DFT results

We ran r²SCAN on Sc3Ti3In2 (Amm2, #38) and found that its net spin moment is 0.77 μ_B/atom.